Computed values

In2AlP2As (P3m1), (11-20) surface, 10.4 Å film; HSE06@PBE; ionization potential 5.68 eV
TeCrO6 (Pm), nanosheet, 2 layers thick; PBE (remark: doubtful); electron affinity 6.97 eV
Bi2S3 (R-3m); HSE06@PBE; calculated direct band gap 1.271 eV; vs observed: Bi2S3 (Pnma): smallest direct gap = 1.7 eV (electrodeposited film)
LiCl (lithium chloride), (10-10) thin film, approx. thickness 14 Å, F instead of the outermost Cl; revPBE+D3(BJ); electron affinity 0.54 eV
Mo2Nb2Se6TeS (P3m1); LDA; electronic density of states near the Fermi level (within about 0.4 eV) 0.445 states/eV per atom
IrMn2Mg (Ama2), (1 0 0) face, 6.7 Å thick film; PBE (remark: not the ground state); surface energy γ 1.38 J/m2
rutile germania (P4_2/mnm), substitutional chlorine impurity at the oxygen site, 1 of 16 replaced; SevenNet-0 (machine-learned potential) (remark: doubtful: it relaxed to a cell whose proportions differ from the given one's by over 8%); substitutional energy 3.96 eV
LiScTe2 (R3m), (11-20) surface, 9.2 Å film; HSE06; calculated band-gap energy 1.55 eV
NiTiSi (P4/nmm), (0 0 1) face, 6.2 Å thick film; PBEsol; E_vac − E_F 3.22 eV
ZnCu6Ge (P-6m2); PBEsol; electronic density of states near the Fermi level (within about 0.4 eV) 0.309 states/eV per atom
MgO (magnesia) (P4_2/mnm), neutral magnesium-site vacancy, supercell size: 32 atoms; LDA; average nearest-neighbor outward relaxation at the defect site 0.230 Å; greatest distance moved by any host atom 0.334 Å
Cd3SSe2 (Imm2), (1 0 0) face, 6.5 Å thick film; r2SCAN; electron affinity 3.99 eV